Q: What does r2SCAN meta-GGA give for CuLuS2 (#160)?
A: The D_calc is 6.28 g/cc, the formation energy with respect to competing phases is 59 meV per atom and the cohesive energy (E_coh) is 5.03 eV/atom.

Task: estimate the r2SCAN+U result for Sm2CoAlO6 (P21/c).
Answer: D_calc 7.64 g/cc and formation energy with respect to competing phases -4 meV per atom

Q: What does r2SCAN+D4 give for BrLaTe (#59)?
A: The D_calc is 4.82 g/cc and the formation energy with respect to competing phases is 85 meV per atom.

Q: What does r2SCAN meta-GGA give for CsBrF (I4/mmm)?
A: The D_calc is 4.16 g/cc, the formation energy with respect to competing phases is -18 meV per atom and the cohesive energy (E_coh) is 2.93 eV/atom.

Q: What does r2SCAN+rVV10 give for TlI (thallium iodide) (#194)?
A: The D_calc is 6.51 g/cc, the formation energy with respect to competing phases is 23 meV per atom and the cohesive energy (E_coh) is 2.58 eV/atom.
In experiments on TlI (Cmcm), the cohesive energy is 2.1 eV per atom. In experiments on TlI (β), the density is 7.3 g/cm³.

Task: estimate the r2SCAN meta-GGA result for IrLaSn (#189).
Answer: D_calc 10.80 g/cc, formation energy with respect to competing phases -57 meV per atom and total DOS at the Fermi energy 0.68 per eV per atom

Task: estimate the r2SCAN meta-GGA result for Na2Au (I4/mcm).
Answer: D_calc 5.39 g/cc, formation energy with respect to competing phases -13 meV per atom, cohesive energy (E_coh) 2.14 eV/atom and total DOS at the Fermi energy 0.29 per eV per atom

Q: What does r2SCAN+rVV10 give for Sr2Ca2InSb (P21/m)?
A: The D_calc is 3.91 g/cc, the formation energy with respect to competing phases is 2 meV per atom and the cohesive energy (E_coh) is 3.08 eV/atom.

Task: estimate the r2SCAN+rVV10 result for Na2LiVO4 (Pc).
Answer: D_calc 2.72 g/cc, formation energy with respect to competing phases 0 meV per atom and cohesive energy (E_coh) 4.96 eV/atom

Q: What does r2SCAN+rVV10 give for BaCN2 (Pnma)?
A: The D_calc is 3.83 g/cc, the formation energy with respect to competing phases is 25 meV per atom and the cohesive energy (E_coh) is 5.85 eV/atom.
As measured, BaCN2 (orthorhombic, Pn21a or Pnma) has a density of 3.11 g/cm³ (single crystal, X-ray density, X-ray diffraction).

Q: What does r2SCAN meta-GGA give for B3 magnesium sulfide?
A: The D_calc is 2.06 g/cc, the formation energy with respect to competing phases is 31 meV per atom and the cohesive energy (E_coh) is 3.98 eV/atom.
When MgS (Fm-3m) is measured, the cohesive energy is 739 kJ/mol, or 3.83 eV per atom (heats of formation). When MgS (cubic, Fm-3m) is measured, the density is 2.68 g/cm³ (theoretical density).

Task: estimate the r2SCAN+rVV10 result for NaCaI3 (R3c).
Answer: D_calc 3.86 g/cc, formation energy with respect to competing phases 28 meV per atom and cohesive energy (E_coh) 3.21 eV/atom

Q: What does r2SCAN+rVV10 give for In2MgP4Sn (#82)?
A: The D_calc is 4.11 g/cc, the formation energy with respect to competing phases is 5 meV per atom and the cohesive energy (E_coh) is 3.47 eV/atom.

Q: What does r2SCAN+rVV10 give for BGe2IO3 (#150)?
A: The D_calc is 4.38 g/cc, the formation energy with respect to competing phases is 135 meV per atom and the cohesive energy (E_coh) is 4.95 eV/atom.

Q: What does r2SCAN+rVV10 give for cubic sodium selenoantimonate?
A: The D_calc is 4.11 g/cc, the formation energy with respect to competing phases is -5 meV per atom and the cohesive energy (E_coh) is 3.00 eV/atom.

Task: estimate the r2SCAN+rVV10 result for CsS4W2 (#2) (spin polarisation off).
Answer: D_calc 6.52 g/cc and cohesive energy (E_coh) 5.27 eV/atom